Computed values

[hybrid DFT (HSE06)] LiIn₂CrF₆ (Fm3̄m): calculated band gap = 3.20 eV
[r2SCAN+U] YCu₃Rh₄O₁₂ (Im3̄): absorptive part of the interband relative permittivity at 3 eV = 8.2, absorptive part of the interband relative permittivity at 5 eV = 5.6
[r2SCAN+rVV10] BaAs₃ (C2/m): elastic stiffness C44 = 20.2 GPa, elastic stiffness C55 = 30.1 GPa, elastic stiffness C66 = 32.2 GPa, elastic stiffness C15 = -0.2 GPa, elastic stiffness C25 = -2.3 GPa, elastic stiffness C35 = 1.7 GPa
[DFT (r2SCAN)] Hf4AlC2Sb (P-6m2): mean Bader atomic volume of hafnium = 13.9 Å³, mean Bader atomic volume of aluminum = 24.6 Å³, mean Bader atomic volume of carbon = 14.2 Å³, mean Bader atomic volume of antimony = 26.8 Å³